- monoclinic CdSbAs [C2, no. 5]: r²SCAN+rVV10 magnetic moment per atom 0.00 μ_B/atom
- monoclinic Na3GeTaSi3O12 [Cc, no. 9]: r2SCAN meta-GGA magnetic moment per atom 0.00 μ_B/atom
- monoclinic YAl3O6 [C2/c, no. 15]: r2SCAN meta-GGA magnetic moment per atom 0.00 μ_B/atom
- RbAu3Al4 [P4/mmm]: r2SCAN meta-GGA magnetic moment per atom 0.00 μ_B/atom
- tetragonal Ta5Se4 [I4/m, no. 87]: r2SCAN meta-GGA magnetic moment per atom 0.00 μ_B/atom
- tetragonal ScMgGa2 [P4/mmm, no. 123]: r2SCAN meta-GGA magnetic moment per atom 0.00 μ_B/atom
- triclinic BiInTa2O8 [P-1, no. 2]: r²SCAN+rVV10 magnetic moment per atom 0.00 μ_B/atom
- trigonal Li2Ni3Zn4 [P-3m1, no. 164]: r2SCAN meta-GGA magnetic moment per atom 0.00 μ_B/atom
- β-SnWO4: r2SCAN meta-GGA magnetic moment per atom 0.00 μ_B/atom
- rhombohedral Ba2N [R-3m, no. 166]: optB86b-vdW magnetic moment per atom 0.00 μ_B/atom
- tetragonal Hg2CdZnS4 [I-42m, no. 121]: r²SCAN+rVV10 magnetic moment per atom 0.00 μ_B/atom
- 3R-NbS2: r²SCAN+rVV10 magnetic moment per atom 0.00 μ_B/atom